First-principles data

Formula	System	Method	Remark	E_th (thermochemical, 0 K) [eV]
the gas-phase ion-pair formation e⁻ + RuCl2(CO)4 → RuCl2(CO)3⁻ + CO⁺ + e⁻	-	B2GP-PLYP-D3(BJ)//ωB97X-D3(BJ)	not checked against measurements	12.34
gas-phase dissociative electron attachment e⁻ + SnMe(OH)3 → Sn(OH)3 + CH3⁻	-	r2SCAN-D4//ωB97X-D3(BJ)	not checked against measurements	2.73
gas-phase dissociative ionization e⁻ + iPr-amd → (CH3)2CHNC(CH3)N⁺ (rearranged) + iPr + 2 e⁻	parent molecule: the neutral radical of the N,N'-diisopropylacetamidinato ligand	ωB97M-V//ωB97X-D3(BJ)	not checked against measurements	8.70
the gas-phase ion-pair formation e⁻ + MgCp2 → MgCp⁺ + Cp⁻ + e⁻	-	B2GP-PLYP-D3(BJ)//ωB97X-D3(BJ)	not checked against measurements	8.22
gas-phase dissociative ionization e⁻ + LaCl3(NHMe2) → LaCl2(NHMe2) + Cl⁺ + 2 e⁻	-	r2SCAN-D4//ωB97X-D3(BJ)	not checked against measurements	18.61
gas-phase dissociative electron attachment e⁻ + MeCH=NH → CH3CNH⁻ + H	parent molecule: ethanimine	ωB97M-V//ωB97X-D3(BJ)	not checked against measurements	3.56
the gas-phase dissociative ionization e⁻ + WCl(NH2) → WCl + NH2⁺ + 2 e⁻	-	CCSD(T)//ωB97X-D3(BJ)	not checked against measurements; a ground state's spin is unsure	15.31
gas-phase dissociative electron attachment e⁻ + GaH2(SiMe3) → GaH2 + SiMe3⁻	-	ωB97M-V//ωB97X-D3(BJ)	not checked against measurements	2.06
gas-phase dissociative electron attachment e⁻ + MoCl2(NCMe) → MoCl(NCMe)⁻ + Cl	NCMe: acetonitrile	B2GP-PLYP-D3(BJ)//ωB97X-D3(BJ)	not checked against measurements	3.72
electron-induced loss of a singly charged bromine cation from gas-phase SnBr2I leaving neutral SnBrI and 2 free electrons	-	CCSD(T)//ωB97X-D3(BJ)	not checked against measurements	13.13
GaI3⁺ + GaI3⁻ pair formation from an isolated [GaI3]2 molecule under electron impact	-	B2GP-PLYP-D3(BJ)//ωB97X-D3(BJ)	not checked against measurements	8.17
gas-phase ion-pair dissociation e⁻ + CHFBr → CHBr⁺ + F⁻ + e⁻	-	r2SCAN-D4//ωB97X-D3(BJ)	not checked against measurements	10.61